{"formula": "OH/H-terminated Si(100)-(2×1) (one of each per dimer, all OH on the same side of the dimer row)", "case": "F atom (bonded to 2 Si of the surface) of reacted NF3 (split into N (on Si) and 3 × F (on Si)), areal coverage of 0.85 per square nanometer", "xc": "HSE06 ΔSCF on r2SCAN+rVV10 geometries", "remark": "other products may be lower", "F 1s core-level binding energy (CLBE, from the surface's pre-adsorption vacuum level, aligned to one measured peak) [eV]": 691.74}
{"formula": "amorphous Al2O3 with 7.2 OH groups/nm²", "case": "F atom (bonded to Mo; accepting an H bond from O; F-Mo 1.89 Å; one of 4 alike) of intact adsorbed MoF6, areal coverage of 0.90 per square nanometer", "xc": "HSE06 ΔSCF on r2SCAN+rVV10 geometries", "remark": "its lab check passed, but had no case like this; one small patch, and a learned potential made the glass; the surface is metastable, as it has a lower form; includes a rearrangement of the slab; at best metastable, as a reacted form is lower; a bond of the surface opens", "F 1s core-level binding energy (CLBE, from the surface's pre-adsorption vacuum level, aligned to one measured peak) [eV]": 690.13}
{"formula": "hydroxylated (-111) surface of monoclinic HfO2 with 2.3 terminal and 2.3 bridging OH groups per nm²", "case": "F atom (in F5W; bonded to W; F-W 1.84 Å) of the adsorbed product of the step O-H* + WF6 → O-WF5* + HF, areal coverage of 0.76 per square nanometer", "xc": "PBEsol ΔSCF on r2SCAN+rVV10 geometries", "remark": "its lab check passed, but had no case like this; the product may have lower forms", "F 1s core-level binding energy (CLBE, from the surface's pre-adsorption vacuum level, aligned to one measured peak) [eV]": 690.23}
{"formula": "α-cristobalite SiO2(101) with 4.9 single silanols per nm²", "case": "F atom (bonded to Ta; F-Ta 1.87 Å; one of 4 alike) of intact adsorbed TaF5, coverage 0.61 per nm²", "xc": "HSE06 ΔSCF on r2SCAN+rVV10 geometries", "remark": "its lab check passed, but had no case like this", "F 1s core-level binding energy (CLBE, from the surface's pre-adsorption vacuum level, aligned to one measured peak) [eV]": 691.60}
{"formula": "adsorbate-free Ru(0001)", "case": "F atom (in F3S; bonded to S; F-S 1.69 Å) of reacted SF4 (split into F3S (on Ru) and F (on Ru)), areal coverage of 0.99 per square nanometer", "xc": "RPBE ΔSCF on r2SCAN+rVV10 geometries", "remark": "its lab check passed, but had no case like this; other products may be lower", "E_B(F 1s) (E_F = 0, calibrated to one experimental line) [eV]": 683.67}